Computed values

When the LiKS (100) surface [P4/nmm] (t<sub>film</sub> = 4.3 Å) is calculated with DFT-HSE06, the electron affinity is 1.0 eV.
When neutral Vac<sub>Ga</sub> (site 2 of 4) in Ga<sub>4</sub>N<sub>3</sub>P [R3m] (supercell size: 32 atoms) is calculated with DFT-HSE06, the density of states within about 0.4 eV of the Fermi energy is 0.175 states/eV per atom.
When neutral Ca<sub>i</sub> in La<sub>2</sub>Ca<sub>3</sub> [R-3m] (calcium-rich, 35 atoms/cell) is calculated with DFT-PBEsol, the defect formation enthalpy ΔH<sub>f</sub> is 1.9 eV.
When HgCd<sub>2</sub>S<sub>3</sub> [Cmc2<sub>1</sub>] is calculated with DFT-HSE06, the enthalpy of formation is -0.6 eV/atom.
We ran r²SCAN+D4 on Cl<sub>O</sub> in AlLa<sub>2</sub>SrO [P2/m] (on 1 of 6 sublattice sites) and found that its density of states within about 0.4 eV of the Fermi energy is 0.531 states/eV per atom.
When HfSiO<sub>4</sub> [I4<sub>1</sub>/amd] is calculated with r²SCAN0, the calculated maximum gap around the Fermi energy is 8.382 eV and the calculated HOMO-LUMO gap is 8.382 eV. As measured, HfSiO4 (amorphous) has a band gap of 6.0 eV.
We ran r²SCAN+rVV10 on neutral Vac<sub>Zr</sub> (15-fold site) in MnZr<sub>10</sub>Sb<sub>5</sub> [C2] (supercell size: 32 atoms) and found that its density of states within about 0.4 eV of the Fermi energy is 0.776 states/eV per atom, its spin polarization ratio near the Fermi energy is 1.08 %, its net magnetic moment of the simulation cell (spin only) is 6.099 μ_B and its largest atomic spin magnetic moment is 3.741 μ_B.
When Ga<sub>W</sub> (site 2 of 3) in W<sub>3</sub>TaSe<sub>6</sub>Te<sub>2</sub> [Pmm2] (on 1 of 6 sublattice sites) is calculated with DFT-HSE06, the density of states within about 0.4 eV of the Fermi energy is 0.334 states/eV per atom.